DFT results

rev-vdW-DF2 predicts that the dissociation of Ru(cyclo[CCHCHCHCHCH])(CHD)* into Ru(CHD)* and cyclo[CCHCHCHCHCH]* on the Ru(0001) surface (chd: 1,3-cyclohexadiene) has a Ru-C separation at the saddle point for the dissociating bond of 2.95 Å, an absolute value of the transition-state imaginary frequency, frozen slab of 54 cm-1, a transition-state net Bader charge of the adsorbate of -0.33 e and a zero-point energy contribution to the forward activation barrier of -0.02 eV.